formula & space group & case & functional & remark & isotropic component of the ⁹¹Zr hyperfine tensor [MHz] \\
\hline
monoclinic zirconia & - & complex formed by a native O interstitial and Nb replacing Zr, charge 0, spin 1/2, about C1 symmetry, nucleus: Zr with 8 O at 2.07 to 2.36 Å, 2.12 Å from the atom with the most spin & DFT-HSE06 & this charge is never the stable one; the isotropic part is numerically unsure by about 3 MHz; the isotropic part lacks core polarization & 17.2 \\
ordered Hf$_{0.5}$Zr$_{0.5}$O$_2$ & Pc & complex formed by the H interstitial and Y replacing Zr, polar orthorhombic phase, Hf and Zr in alternate (001) planes, charge -1, spin 1/2, about C1 symmetry, nucleus: Zr with 7 O at 2.11 to 2.28 Å and 1 H at 2.50 Å, with the most spin & DFT-HSE06 & hardly checked against measurements for such a metal; this charge is never the stable one; much of the isotropic part may be the PAW potential's error; the isotropic part is numerically unsure by about 3 MHz; the orbital term is left out, and may be large; the isotropic part lacks core polarization & 43.1 \\